Relaxed structures from a DFT study of an In dangling bond (backed by two P and one O) near the interface of Al2O3 on In-terminated InP(001)

They can include metastable forms and reference structures, such as a clean host or a free molecule. Learned potentials proposed many of the starting structures, and made any amorphous part.

A reaction's end (Al58ClH2In56O98P48, net moment 1 μB), relaxed in r2SCAN:
263
Lattice="11.8136 0 0 0 11.8136 0 0.3338 0.4991 31.6408" pbc="T T T"
In 6.457 5.725 -0.003
In 0.51 0.132 0.076
In 8.984 3.055 0.141
O 7.894 10.848 0.109
In 2.76 3.318 0.216
In 11.496 6.303 0.161
In 6.065 0.041 0.423
In 8.931 9.235 0.919
In 2.942 9.084 1.006
P 4.52 4.766 1.533
P 7.409 1.785 1.691
P 10.285 4.651 1.687
P 1.548 1.724 1.813
P 1.353 7.409 1.836
P 7.313 7.495 1.759
P 10.65 10.79 1.857
P 4.551 10.646 2.034
In 5.896 3.289 3.131
In 8.967 0.321 3.195
In 11.825 3.207 3.177
In 3.066 6.078 3.209
In 8.848 6.101 3.244
In 0.052 9.118 3.308
In 2.977 0.343 3.381
In 5.979 8.999 3.364
P 4.546 1.793 4.73
P 10.371 1.787 4.737
P 1.549 4.629 4.676
P 7.381 4.652 4.726
P 10.363 7.593 4.7
P 7.508 10.582 4.671
P 4.422 7.592 4.771
P 1.555 10.57 4.782
In 0.08 6.139 6.15
In 6.008 0.241 6.157
In 11.846 0.262 6.184
In 3.011 3.2 6.208
In 8.887 3.219 6.216
In 5.948 6.139 6.221
In 8.933 9.101 6.192
In 3.008 9.111 6.262
P 1.532 1.717 7.667
P 7.443 1.712 7.682
P 4.476 4.668 7.692
P 10.404 4.691 7.652
P 1.514 7.616 7.678
P 7.436 7.641 7.664
P 4.518 10.603 7.666
P 10.393 10.583 7.669
In 3.018 0.247 9.144
In 11.868 3.203 9.136
In 3.002 6.15 9.149
In 8.936 6.172 9.129
In 8.927 0.244 9.156
In 5.966 3.196 9.155
In 5.967 9.115 9.153
In 11.855 9.101 9.151
P 4.485 1.728 10.626
P 10.407 1.726 10.623
P 1.514 4.694 10.619
P 7.464 4.689 10.599
P 4.499 7.607 10.611
P 10.4 7.619 10.641
P 1.518 10.59 10.608
P 7.445 10.585 10.624
In 2.97 9.062 12.039
In 11.869 0.246 12.121
In 5.995 0.278 12.097
In 3.001 3.225 12.072
In 8.947 3.233 12.085
In 11.87 6.142 12.143
In 6.006 6.157 12.101
In 8.906 9.094 12.097
P 4.473 10.539 13.444
P 4.521 4.657 13.548
P 1.509 1.796 13.564
P 7.474 1.784 13.559
P 10.397 4.667 13.636
P 7.486 7.599 13.608
P 1.514 7.654 13.606
P 10.355 10.582 13.565
In 3.034 0.241 14.863
In 8.919 0.292 15.049
In 3.052 6.147 14.979
In 5.996 9.175 14.955
In 5.984 3.207 15.082
In 11.709 9.031 15.085
In 11.805 3.164 15.156
In 8.991 6.168 15.171
P 1.396 10.749 16.32
P 4.688 1.416 16.402
P 4.592 7.601 16.436
P 1.691 4.602 16.494
P 7.298 10.754 16.455
P 7.493 4.6 16.641
P 10.43 1.611 16.662
P 10.545 7.474 16.73
In 2.955 9.168 17.422
In 8.828 9.086 17.524
In 3.061 2.784 17.623
In 6.331 6.422 17.923
In 0.337 0.371 18.189
In 8.835 2.911 18.251
O 1.508 7.938 18.346
In 6.005 12.091 18.437
In 1.19 5.944 18.548
O 7.197 8.159 18.524
O 1.482 2.002 18.795
O 7.719 1.287 19.159
O 4.356 3.321 19.152
O 2.584 10.176 19.293
O 8.581 10.191 19.377
O 3.136 5.942 19.714
O 4.256 0.677 19.752
Al 1.269 8.95 19.753
O 5.55 10.23 19.796
O 5.854 5.906 19.919
Cl 9.112 5.883 19.912
Al 7.066 9.284 19.879
O 0.647 4.539 19.994
Al 4.463 4.82 19.995
O 11.376 9.306 19.982
O 11.494 11.754 20.115
Al 1.074 2.853 20.273
Al 10.053 10.619 20.325
Al 3.896 10.841 20.31
Al 4.333 2.22 20.739
O 11.925 7.003 20.805
Al 7.897 1.375 20.955
O 11.339 2.431 21.014
O 6.197 2.176 21.119
H 9.335 6.431 21.119
O 2.308 8.387 21.102
Al 2.978 6.811 21.229
O 2.546 2.896 21.253
O 9.468 0.414 21.351
O 7.09 8.231 21.36
Al 0.41 5.467 21.471
Al 6.118 6.711 21.508
Al 10.979 8.339 21.516
O 4.681 4.018 21.575
O 9.562 9.518 21.64
O 8.482 3.03 21.688
Al 11.31 0.761 21.805
O 3.141 10.668 21.999
Al 10.2 3.228 22.149
Al 6.649 3.661 22.114
O 4.469 6.867 22.143
O 2.079 5.61 22.22
O 7.234 11.937 22.152
O 4.222 1.191 22.353
O 10.87 4.855 22.439
O 6.853 5.435 22.521
O 9.758 7.283 22.517
O 1.179 0.886 22.557
Al 3.024 4.027 22.622
Al 2.133 9.275 22.643
Al 8.398 8.568 22.653
O 0.311 9.078 22.705
Al 5.891 1.062 22.82
Al 8.889 11.511 23.025
Al 2.808 12.145 22.997
O 10.785 11.465 23.247
O 10.91 2.284 23.468
O 6.436 2.673 23.573
Al 10.17 5.999 23.67
O 1.551 3.691 23.782
O 2.84 8.087 23.79
O 4.106 4.701 23.898
O 8.479 9.968 23.852
Al 0.959 2.014 23.97
Al 3.757 6.524 23.995
O 7.573 7.688 24.002
Al 11.736 10.236 24.009
O 8.739 1.107 24.166
Al 7.119 6.012 24.238
O 1.754 10.329 24.265
O 8.844 5.174 24.439
O 6.064 0.429 24.591
O 2.728 1.213 24.553
O 11.655 6.357 24.585
Al 7.239 1.734 24.814
O 5.278 6.846 24.832
Al 1.117 5.085 24.869
Al 10.213 1.62 25.109
Al 8.123 8.941 25.281
Al 2.358 8.955 25.262
O 12.001 1.398 25.427
Al 4.986 4.471 25.397
O 6.71 4.745 25.416
O 2.551 5.937 25.385
O 10.943 9.552 25.421
O 6.314 9.553 25.57
O 9.401 7.568 25.734
Al 8.439 4.12 25.9
Al 11.319 7.757 25.88
O 10.138 3.307 25.983
Al 5.366 8.152 26.043
Al 3.638 1.348 26.07
O 4.575 2.901 26.145
Al 6.029 11.224 26.055
O 7.746 2.492 26.26
O 1.198 8.298 26.389
O 3.689 8.719 26.372
O 9.67 0.451 26.494
O 0.984 4.263 26.453
O 4.512 11.767 26.749
O 8.54 9.703 26.89
Al 10.214 10.507 26.894
Al 0.707 0.952 27.009
O 4.456 5.283 26.995
Al 2.574 5.059 27.145
Al 11.357 3.57 27.246
O 11.051 6.519 27.194
Al 9.286 6.632 27.229
O 6.522 7.434 27.23
O 12.021 11.15 27.243
O 2.347 1.41 27.317
O 8.597 5.04 27.437
O 6.888 12.069 27.403
Al 8.371 1.277 27.6
Al 2.558 8.056 27.757
Al 4.776 3.607 27.906
O 11.495 1.975 28.05
O 1.884 6.397 28.109
Al 7.614 8.846 28.249
Al 5.52 6.302 28.255
O 3.034 3.764 28.37
O 10.767 9.413 28.419
O 4.117 7.506 28.544
Al 5.347 12.121 28.538
O 4.852 2.035 28.634
O 6.119 4.604 28.643
Al 12.043 6.114 28.56
O 8.805 7.466 28.649
O 6.034 9.669 28.598
O 8.527 2.666 28.767
O 11.63 4.412 28.823
Al 0.374 10.343 28.778
Al 3.034 1.888 28.949
Al 7.852 4.247 28.911
O 1.964 9.493 28.86
O 9.187 12.112 29.036
O 3.649 11.915 29.341
Al 10.637 1.205 29.429
Al 5.138 8.534 29.561
Al 9.972 8.389 29.676
O 11.432 7.099 29.803
O 8.429 9.529 29.758
O 6.109 7.085 29.909
O 11.772 11.692 29.902
Al 2.987 10.473 29.977
Al 8.025 11.199 30.001
O 6.42 11.998 30.017
O 1.712 2.135 30.147
Al 0.547 3.482 30.178
O 8.11 4.84 30.607
O 10.893 2.472 30.73
O 4.144 9.347 30.712
H 4.271 3.002 30.854
O 1.27 4.738 31.182
O 10.358 8.452 31.423
O 2.09 10.817 31.439

A reaction's end (Al58ClH2In56O98P48, net moment 1 μB), relaxed in r2SCAN:
263
Lattice="11.8136 0 0 0 11.8136 0 0.3338 0.4991 31.6408" pbc="T T T"
In 6.461 5.709 0.002
In 0.507 0.14 0.065
In 8.991 3.046 0.141
O 7.886 10.852 0.1
In 2.758 3.302 0.213
In 11.507 6.291 0.16
In 6.059 0.045 0.412
In 8.918 9.229 0.891
In 2.936 9.089 1
P 4.512 4.759 1.536
P 7.405 1.782 1.692
P 10.282 4.648 1.69
P 1.536 1.721 1.818
P 1.351 7.412 1.837
P 7.307 7.492 1.758
P 10.637 10.784 1.846
P 4.548 10.649 2.034
In 5.886 3.282 3.13
In 8.957 0.31 3.189
In 11.813 3.203 3.182
In 3.057 6.074 3.208
In 8.839 6.098 3.242
In 0.037 9.115 3.301
In 2.966 0.336 3.38
In 5.97 8.995 3.361
P 4.53 1.79 4.735
P 10.354 1.781 4.74
P 1.534 4.629 4.682
P 7.367 4.649 4.728
P 10.35 7.59 4.704
P 7.494 10.579 4.677
P 4.41 7.59 4.774
P 1.538 10.566 4.783
In 5.989 0.235 6.161
In 11.828 0.257 6.184
In 2.992 3.196 6.211
In 8.865 3.211 6.217
In 5.93 6.132 6.221
In 11.874 6.134 6.156
In 8.916 9.095 6.193
In 2.989 9.104 6.263
P 1.509 1.714 7.673
P 7.419 1.709 7.693
P 4.453 4.667 7.701
P 10.374 4.688 7.661
P 1.495 7.612 7.688
P 7.415 7.635 7.668
P 4.495 10.599 7.673
P 10.373 10.579 7.675
In 2.991 0.242 9.148
In 11.836 3.196 9.137
In 8.904 6.166 9.141
In 8.902 0.233 9.16
In 5.938 3.192 9.162
In 2.978 6.143 9.161
In 5.942 9.105 9.154
In 11.833 9.098 9.155
P 4.454 1.723 10.635
P 10.379 1.716 10.631
P 1.473 4.691 10.624
P 7.423 4.692 10.619
P 4.471 7.608 10.626
P 10.373 7.62 10.649
P 1.491 10.587 10.622
P 7.42 10.57 10.633
In 11.838 0.239 12.135
In 5.963 0.261 12.095
In 2.947 3.207 12.07
In 8.913 3.225 12.083
In 5.957 6.154 12.128
In 2.948 9.067 12.056
In 8.878 9.083 12.11
In 11.837 6.146 12.152
P 4.444 10.546 13.471
P 1.477 1.777 13.585
P 7.441 1.77 13.553
P 10.374 4.647 13.634
P 4.423 4.671 13.55
P 1.494 7.65 13.619
P 7.458 7.595 13.636
P 10.318 10.575 13.591
In 3.008 0.243 14.91
In 5.862 3.162 15.006
In 5.957 9.175 14.978
In 8.895 0.302 15.061
In 2.958 6.118 15.057
In 11.73 9.055 15.087
In 11.836 3.206 15.174
In 8.927 6.096 15.159
P 4.601 1.481 16.447
P 4.587 7.571 16.438
P 1.395 10.724 16.367
P 7.26 10.778 16.47
P 7.326 4.585 16.558
P 1.516 4.715 16.614
P 10.434 1.619 16.666
P 10.464 7.489 16.697
In 2.904 9.052 17.454
In 8.796 9.129 17.558
In 3.023 2.964 17.66
In 8.674 2.899 17.951
In 6.296 6.43 17.987
In 0.377 0.385 18.227
O 1.43 7.875 18.369
In 5.992 0.328 18.46
In 0.295 6.121 18.487
O 7.226 8.145 18.582
O 1.506 2.024 18.792
O 7.752 1.408 19.126
O 4.431 3.295 19.157
Cl 9.625 4.837 19.193
O 2.608 10.111 19.299
O 8.584 10.248 19.378
O 4.258 0.659 19.747
O 3.439 6.002 19.661
H 9.389 7.455 19.765
Al 1.258 8.919 19.76
O 5.581 10.243 19.809
Al 7.095 9.305 19.929
O 0.801 4.611 19.951
Al 4.612 4.797 20.002
O 6.104 5.781 19.98
O 11.366 9.325 19.981
O 11.533 11.769 20.133
Al 1.119 2.915 20.254
Al 10.073 10.66 20.336
Al 3.91 10.817 20.309
Al 4.349 2.203 20.747
O 11.758 6.959 20.667
Al 7.939 1.409 20.95
O 11.383 2.472 20.979
O 6.223 2.147 21.111
Al 3.098 6.793 21.137
O 2.261 8.303 21.1
O 2.59 2.9 21.249
O 9.502 0.455 21.328
Al 0.465 5.497 21.426
O 7.128 8.235 21.386
Al 6.195 6.698 21.542
Al 10.914 8.333 21.502
O 4.743 3.994 21.59
O 9.535 9.575 21.643
O 8.504 3.05 21.678
Al 11.339 0.812 21.816
O 3.136 10.629 21.979
Al 10.234 3.269 22.107
Al 6.666 3.657 22.114
O 4.538 6.902 22.148
O 7.274 11.925 22.12
O 2.132 5.645 22.157
O 4.25 1.135 22.34
O 10.919 4.888 22.408
O 1.213 0.896 22.547
Al 3.054 4.053 22.601
O 6.899 5.419 22.559
O 9.818 7.383 22.634
Al 2.128 9.233 22.621
Al 8.428 8.57 22.691
O 0.308 9.055 22.666
Al 5.925 1.039 22.803
Al 8.918 11.496 23.004
Al 2.821 12.111 22.997
O 10.808 11.465 23.224
O 10.938 2.282 23.416
O 6.461 2.653 23.559
Al 10.21 6.014 23.645
O 1.575 3.716 23.759
O 2.856 8.09 23.79
O 4.125 4.724 23.878
O 8.494 9.977 23.878
Al 1.005 2.029 23.953
Al 3.783 6.542 23.967
O 7.563 7.694 24.025
Al 11.739 10.216 23.976
O 8.77 1.105 24.141
O 1.756 10.323 24.235
Al 7.189 6.002 24.251
O 8.896 5.183 24.445
O 2.755 1.221 24.538
O 6.104 0.413 24.576
O 11.684 6.357 24.593
Al 7.272 1.726 24.797
Al 1.141 5.091 24.871
O 5.273 6.817 24.873
Al 10.24 1.622 25.079
Al 8.131 8.945 25.301
Al 2.37 8.964 25.254
O 12.026 1.416 25.403
Al 5.002 4.552 25.397
O 6.744 4.748 25.424
O 2.579 5.934 25.389
O 10.96 9.553 25.408
O 6.322 9.553 25.588
O 9.406 7.581 25.759
Al 8.472 4.117 25.896
Al 11.33 7.758 25.874
O 10.165 3.304 25.965
Al 6.045 11.23 26.049
Al 3.66 1.387 26.057
O 4.579 2.954 26.131
Al 5.375 8.148 26.056
O 7.774 2.487 26.246
O 1.213 8.306 26.385
O 3.7 8.738 26.37
O 9.694 0.455 26.478
O 1.005 4.265 26.452
O 4.532 11.8 26.736
O 8.556 9.716 26.903
Al 10.234 10.511 26.88
Al 0.723 0.963 26.988
O 4.474 5.312 27.02
Al 2.593 5.071 27.144
Al 11.374 3.577 27.236
O 11.069 6.523 27.195
Al 9.304 6.633 27.239
O 6.54 7.445 27.25
O 12.039 11.16 27.231
O 2.362 1.431 27.303
O 8.629 5.033 27.439
O 6.904 12.074 27.399
Al 8.393 1.276 27.583
Al 2.572 8.071 27.752
Al 4.793 3.629 27.895
O 11.513 1.982 28.04
O 1.904 6.409 28.11
Al 5.535 6.314 28.271
Al 7.638 8.848 28.259
O 3.05 3.779 28.374
O 10.79 9.416 28.415
O 4.133 7.532 28.547
Al 5.36 12.146 28.524
O 4.866 2.055 28.62
O 6.143 4.612 28.646
Al 12.064 6.12 28.556
O 6.071 9.679 28.629
O 8.825 7.464 28.663
O 8.555 2.664 28.759
O 11.645 4.418 28.818
Al 0.39 10.355 28.767
Al 3.046 1.907 28.935
Al 7.872 4.244 28.907
O 1.98 9.51 28.856
O 9.197 12.109 29.024
O 3.663 11.932 29.331
Al 10.641 1.213 29.412
Al 5.154 8.547 29.572
Al 9.999 8.391 29.677
O 11.459 7.105 29.803
O 8.46 9.533 29.771
O 6.108 7.086 29.928
O 11.781 11.703 29.892
Al 3.002 10.492 29.971
Al 8.026 11.203 29.986
O 6.428 12.021 30.007
O 1.729 2.148 30.146
Al 0.555 3.487 30.17
O 8.12 4.831 30.61
O 10.903 2.472 30.724
O 4.155 9.366 30.717
H 4.291 2.979 30.88
O 1.271 4.737 31.188
O 10.369 8.437 31.43
O 2.1 10.834 31.433

A reaction's end (Al58ClHIn56O98P48), relaxed in r2SCAN:
262
Lattice="11.8136 0 0 0 11.8136 0 0.3338 0.4991 31.6408" pbc="T T T"
In 6.464 5.712 0.005
In 0.509 0.141 0.068
In 8.993 3.047 0.144
O 7.888 10.854 0.103
In 2.762 3.304 0.217
In 11.508 6.293 0.164
In 6.061 0.047 0.416
In 8.922 9.232 0.895
In 2.938 9.091 1.004
P 4.515 4.762 1.54
P 7.407 1.783 1.696
P 10.284 4.65 1.694
P 1.539 1.722 1.822
P 1.354 7.414 1.841
P 7.311 7.495 1.762
P 10.64 10.787 1.851
P 4.55 10.651 2.038
In 5.889 3.284 3.134
In 8.96 0.312 3.194
In 11.817 3.205 3.185
In 3.06 6.077 3.213
In 8.842 6.1 3.247
In 0.04 9.117 3.305
In 2.969 0.339 3.384
In 5.973 8.998 3.365
P 4.533 1.792 4.739
P 10.357 1.784 4.745
P 1.537 4.631 4.685
P 7.37 4.651 4.732
P 10.353 7.592 4.708
P 7.497 10.582 4.681
P 4.413 7.593 4.778
P 1.541 10.568 4.788
In 5.991 0.238 6.165
In 11.831 0.259 6.188
In 2.996 3.198 6.215
In 8.869 3.214 6.222
In 5.934 6.135 6.226
In 11.877 6.136 6.16
In 8.919 9.097 6.197
In 2.992 9.107 6.267
P 1.513 1.717 7.677
P 7.422 1.711 7.697
P 4.457 4.669 7.705
P 10.378 4.69 7.666
P 1.498 7.614 7.692
P 7.419 7.637 7.673
P 4.498 10.601 7.678
P 10.377 10.581 7.679
In 11.84 3.198 9.141
In 8.908 6.169 9.146
In 2.994 0.244 9.153
In 8.905 0.236 9.164
In 5.942 3.194 9.167
In 2.981 6.145 9.165
In 5.946 9.107 9.159
In 11.837 9.1 9.16
P 4.458 1.725 10.64
P 10.383 1.718 10.636
P 1.478 4.692 10.629
P 7.427 4.694 10.623
P 4.475 7.61 10.63
P 1.493 10.589 10.627
P 7.424 10.572 10.637
P 10.377 7.622 10.655
In 11.841 0.242 12.14
In 5.967 0.263 12.099
In 2.951 3.209 12.076
In 8.917 3.228 12.087
In 5.961 6.156 12.133
In 2.95 9.068 12.06
In 8.883 9.087 12.116
In 11.842 6.148 12.157
P 4.446 10.548 13.474
P 1.48 1.778 13.591
P 7.444 1.773 13.557
P 10.379 4.65 13.638
P 4.427 4.673 13.556
P 7.463 7.598 13.64
P 1.5 7.651 13.625
P 10.322 10.579 13.599
In 3.012 0.244 14.915
In 5.866 3.163 15.011
In 5.957 9.175 14.979
In 8.899 0.309 15.069
In 2.964 6.119 15.066
In 11.737 9.058 15.092
In 11.842 3.21 15.179
In 8.933 6.099 15.162
P 4.598 7.569 16.448
P 1.402 10.722 16.374
P 4.603 1.485 16.452
P 7.255 10.784 16.469
P 7.334 4.584 16.559
P 1.516 4.72 16.623
P 10.437 1.627 16.676
P 10.467 7.496 16.7
In 2.91 9.046 17.458
In 8.796 9.138 17.546
In 3.023 2.967 17.663
In 8.684 2.914 17.968
In 6.316 6.429 17.993
In 0.376 0.386 18.23
O 1.432 7.874 18.373
In 5.998 0.33 18.463
In 0.283 6.125 18.496
O 7.268 8.126 18.597
O 1.509 2.022 18.796
O 7.759 1.412 19.129
O 4.431 3.29 19.161
Cl 9.61 4.874 19.203
O 2.618 10.105 19.304
O 8.594 10.244 19.375
O 3.436 5.997 19.664
O 4.267 0.652 19.752
Al 1.262 8.923 19.76
O 5.592 10.232 19.809
Al 7.108 9.296 19.93
O 0.797 4.607 19.953
Al 4.611 4.793 20.004
O 6.102 5.778 19.983
O 11.368 9.314 19.986
O 11.537 11.761 20.135
Al 1.119 2.912 20.258
Al 10.078 10.65 20.338
Al 3.921 10.809 20.313
O 11.731 6.947 20.666
Al 4.35 2.199 20.751
Al 7.941 1.405 20.953
O 11.383 2.466 20.981
O 6.225 2.144 21.115
Al 3.095 6.788 21.139
O 2.252 8.296 21.104
O 9.503 0.446 21.33
O 2.59 2.896 21.252
Al 0.459 5.493 21.427
O 7.134 8.226 21.387
Al 6.194 6.694 21.545
Al 10.923 8.329 21.515
O 4.744 3.991 21.593
O 9.536 9.556 21.635
O 8.507 3.046 21.68
Al 11.341 0.805 21.818
O 3.142 10.623 21.982
Al 10.236 3.263 22.111
Al 6.665 3.654 22.117
O 7.276 11.923 22.124
O 2.127 5.642 22.158
O 4.536 6.9 22.15
O 4.251 1.131 22.343
O 10.921 4.879 22.417
O 1.214 0.89 22.55
Al 3.053 4.051 22.604
O 6.898 5.416 22.562
O 9.82 7.376 22.639
Al 2.131 9.229 22.625
Al 8.43 8.562 22.693
O 0.311 9.05 22.677
Al 5.927 1.037 22.806
Al 8.918 11.495 23.008
Al 2.824 12.105 23
O 10.809 11.458 23.224
O 10.94 2.276 23.42
O 6.463 2.65 23.562
Al 10.212 6.008 23.65
O 1.576 3.711 23.764
O 2.858 8.088 23.795
O 4.125 4.722 23.88
O 8.498 9.972 23.877
Al 1.007 2.024 23.956
Al 3.783 6.539 23.969
O 7.563 7.691 24.029
Al 11.743 10.215 23.984
O 8.772 1.102 24.146
O 1.76 10.323 24.239
Al 7.192 5.997 24.254
O 8.896 5.179 24.449
O 2.756 1.218 24.541
O 6.106 0.41 24.579
O 11.685 6.353 24.598
Al 7.272 1.724 24.801
Al 1.142 5.087 24.874
O 5.272 6.814 24.878
Al 10.242 1.619 25.084
Al 8.133 8.942 25.302
Al 2.373 8.963 25.259
O 12.027 1.411 25.406
Al 5.001 4.554 25.4
O 6.744 4.747 25.428
O 2.58 5.931 25.392
O 10.962 9.552 25.413
O 6.323 9.551 25.59
O 9.408 7.58 25.762
Al 8.472 4.115 25.901
Al 11.331 7.755 25.878
O 10.166 3.302 25.969
Al 3.661 1.386 26.06
O 4.58 2.954 26.134
Al 5.376 8.146 26.059
Al 6.046 11.228 26.053
O 7.774 2.485 26.25
O 1.214 8.304 26.388
O 3.702 8.736 26.375
O 9.695 0.454 26.482
O 1.005 4.263 26.456
O 4.533 11.8 26.739
O 8.556 9.714 26.905
Al 10.235 10.51 26.884
Al 0.725 0.961 26.993
O 4.474 5.312 27.025
Al 2.593 5.07 27.148
Al 11.374 3.576 27.241
O 11.07 6.522 27.199
Al 9.305 6.632 27.243
O 12.04 11.159 27.236
O 2.363 1.43 27.306
O 6.54 7.444 27.253
O 8.63 5.032 27.443
O 6.905 12.072 27.402
Al 8.394 1.274 27.587
Al 2.573 8.07 27.756
Al 4.794 3.628 27.899
O 11.513 1.98 28.044
O 1.904 6.407 28.114
Al 5.535 6.313 28.275
Al 7.638 8.847 28.262
O 3.05 3.777 28.378
O 10.79 9.416 28.419
Al 5.361 12.145 28.527
O 4.867 2.055 28.624
Al 12.064 6.119 28.56
O 4.133 7.53 28.553
O 6.07 9.679 28.631
O 6.144 4.611 28.65
O 8.825 7.463 28.666
O 8.556 2.664 28.763
O 11.645 4.417 28.822
Al 0.391 10.354 28.772
Al 3.047 1.906 28.938
Al 7.873 4.243 28.911
O 1.981 9.508 28.861
O 9.198 12.108 29.028
O 3.664 11.931 29.334
Al 10.642 1.212 29.416
Al 5.155 8.547 29.576
Al 9.998 8.391 29.68
O 11.458 7.103 29.808
O 8.459 9.533 29.774
O 6.109 7.087 29.932
O 11.781 11.702 29.897
Al 3.003 10.491 29.975
Al 8.027 11.202 29.99
O 6.429 12.02 30.011
O 1.729 2.146 30.149
Al 0.557 3.486 30.174
O 8.122 4.832 30.613
O 10.904 2.472 30.728
O 4.157 9.367 30.721
H 4.293 2.981 30.882
O 1.274 4.736 31.191
O 10.371 8.441 31.433
O 2.102 10.835 31.437
